GaSi3C3N (Pm) by DFT-PBEsol -> enthalpy of formation -0.38 eV per atom
NaMoIn2F6 (Fm-3m) by DFT (LDA) (remark: doubtful: it includes the strain energy of another functional's geometry) -> enthalpy of formation -2.18 eV per atom
In2GaAl3As6 (P31m) by DFT (r2SCAN) -> enthalpy of formation -0.50 eV per atom
Lu2AgC (R-3m) by r²SCAN+SOC -> enthalpy of formation -0.41 eV per atom
Zn6SeS5 (P-62m) by hybrid DFT (HSE06) -> enthalpy of formation -0.62 eV per atom
W2Ti2S7Se (P3m1) by DFT (LDA) (remark: doubtful: it includes the strain energy of another functional's geometry) -> enthalpy of formation -1.12 eV per atom
NbTa2VC2 (Pm) by DFT (r2SCAN) -> enthalpy of formation -0.63 eV per atom
TiAsH (F-43m) by RPA@r²SCAN -> enthalpy of formation 0.10 eV per atom